Computed values

With HSE06 hybrid DFT, we obtain for zinc silicide (Zn2Si) [Fm-3m] (+2% (001) biaxial strain, out-of-plane dimension fixed) a density of states within about 0.2 eV of the Fermi energy of 0.171 states/eV per atom, a mean carrier speed at the Fermi energy of 10.41 10⁵ m/s, an energy relative to the unstrained structure of 7.245 meV/atom and a direction-averaged in-plane stress σip (positive for tension) of 3.127 GPa. With DFT-LDA, we obtain for niobium boride (NbB) [Pnma] a density of states within about 0.2 eV of the Fermi energy of 0.215 states/eV per atom. With DFT (PBEsol), we obtain for Ti4S3O3 [C2] a density of states within about 0.2 eV of the Fermi energy of 0.634 states/eV per atom, a spin polarization near the Fermi level of -10.85 % and a largest local magnetic moment (spin contribution) of 0.201 Bohr magnetons. Calculations on TaPt intermetallic [P4/mmm] with DFT (PBEsol) yield a density of states within about 0.2 eV of the Fermi energy of 0.540 states/eV per atom, a mean carrier speed at the Fermi energy of 6.586 10⁵ m/s, a shear modulus (VRH average) of 129.9 GPa, a Young's modulus (Voigt–Reuss–Hill average) of 336.3 GPa, a c11 of 503.0 GPa and a c12 of 108.4 GPa. Calculations on barium gold aluminum germanide (BaAuAl2Ge) [I4mm] with rev-vdW-DF2 yield a density of states within about 0.2 eV of the Fermi energy of 0.284 states/eV per atom. With r2SCAN+D3(BJ)+SOC, we obtain for Au2Ag3 intermetallic [C2/m] a density of states within about 0.2 eV of the Fermi energy of 0.247 states/eV per atom. Calculations on Nb3Au [Pm-3n] with HISS yield a density of states within about 0.2 eV of the Fermi energy of 1.132 states/eV per atom. Calculations on TaVPd2 intermetallic [P4mm] with HSE06 hybrid DFT yield a density of states within about 0.2 eV of the Fermi energy of 0.656 states/eV per atom and a mean carrier speed at the Fermi energy of 3.583 10⁵ m/s. Calculations on SnTiGe2Te2 [P4mm] (uniaxial [001] strain of -1.2%) with WC yield a density of states within about 0.2 eV of the Fermi energy of 0.440 states/eV per atom. Calculations on HfAgNiAl [P63mc] (on the lattice of HfPdNiAl) with SOGGA yield a density of states within about 0.2 eV of the Fermi energy of 0.572 states/eV per atom. Calculations on gold indium antimonide (Au3InSb2) [I4/mmm] with r2SCAN+D4 yield a density of states within about 0.2 eV of the Fermi energy of 0.389 states/eV per atom. Calculations on NiZnAl intermetallic [P4_2/mmc] with TM yield a density of states within about 0.2 eV of the Fermi energy of 0.374 states/eV per atom.